one Fe atom on free-standing graphene with a 555-777 divacancy, adsorbed state, relaxed
functional: r²SCAN+rVV10
remark: the spin state depends on the k-mesh
Hirshfeld moment on Fe: 3.08 μB
total magnetization: 3.99 μB

single Fe atom on suspended 1H-MoS2 monolayer with a 21.8° 5-7 tilt grain boundary having Mo-Mo bonds, TS for passing through the sheet
functional: r²SCAN+rVV10
remark: the spin state depends on the k-mesh
Hirshfeld moment on Fe: 2.71 μB
total magnetization: 4 μB

single Fe atom on freestanding 1T-HfS2 monolayer with two S vacancies at nearest sites on opposite faces, TS for passing through the sheet
functional: r²SCAN+rVV10
remark: the spin state depends on the k-mesh
Hirshfeld moment on Fe: 2.33 μB
total magnetization: 0 μB